Simulation summary

We ran r2SCAN on HSE06 geometries on a pair made of a vacancy on the O sublattice and a Ga atom occupying an Al lattice site in θ-aluminium oxide (C2/m) (charge +1, spin 1/2, on the Al site with 4 O at a mean 1.77 Å and the O site with 3 Al at a mean 1.83 Å, about Cs symmetry, nucleus: O with 2 Al at 1.75 to 1.87 Å and 1 Ga at 1.83 Å, 1.83 Å from the atom with the most spin, mean of 2 alike) (remark: this charge is never the stable one; in a test radical the isotropic part was over 25% off the all-electron value) and found that its isotropic ¹⁷O HFCC is -38.0 MHz and its anisotropic part b of the ¹⁷O hyperfine interaction (A∥ = a$_{iso}$ + 2b) is -11.7 MHz. We ran HSE06 on r2SCAN geometries on a Ga atom (neighbours O at 1.81, 1.84, 1.87 and 1.87 Å; nearest metal Zn at 2.84 Å; 4.39 Å from the defect) at an O vacancy holding one H (charge 0; as H on metal; the missing O was bonded to 1 In, 1 Ga and 1 Zn; nearest metals Ga at 2.1 Å, Zn at 2.2 Å, In at 2.2 Å, Zn at 3.3 Å and Zn at 3.5 Å) in In-Ga-Zn oxide (amorphous, 1:3:6 metal atomic ratio) (remark: not checked against measurements; a learned potential made the glass; it may ionize in a larger cell; this method's Ga and In couplings were 30 to 70% too small in two measured radicals; the isotropic part lacks core polarization; this form is never the stable one in HSE06) and found that its isotropic component of the ⁶⁹Ga hyperfine coupling tensor is 69.2 MHz, its ⁶⁹Ga hyperfine tensor eigenvalue closest to zero is 66.5 MHz, its intermediate-magnitude ⁶⁹Ga A-tensor principal component is 66.8 MHz and its principal ⁶⁹Ga HFCC (largest in magnitude) is 74.4 MHz. When an O atom (bonded to 4 Zn; to 1 In and 3 Zn without the defect; 2.72 Å from the defect) at interstitial H (charge -1; as a hydroxyl; nearest metals Zn at 2.5 Å, Zn at 2.6 Å, Zn at 2.7 Å, Zn at 2.8 Å and Zn at 2.9 Å) in amorphous In-Zn oxide (In:Zn = 1:2) is calculated with LAK on r2SCAN geometries (remark: such values missed their lab check; a learned potential made the glass; it may ionize in a larger cell; metals trap two of the electrons, and in HSE06 such forms are almost never as stable as charge +1; includes a lasting rearrangement of the glass; the sign means little, as η is near 1), the nuclear quadrupole coupling constant C_Q of ¹⁷O is 3.27 MHz. We ran rev-vdW-DF2 on the band of the C-C stretch of CH bonded to two C and two Ru (mixed with the Ru-C stretch of C bonded to two C and four Ru; bend of CH bonded to two C and two Ru; the lower in wavenumber of 2 such; one mode per cell) at the reacting site after the step RuCp2 → C10H9Ru* + H* (RuCp2 dissociates at a C-H bond of a ring) on bare ruthenium (0001) substrate (1.0 nm² cell) (remark: such values missed their lab check in r2SCAN+rVV10; the product may have lower forms) and found that its harmonic vibrational wavenumber ν̃ is 913 cm-1.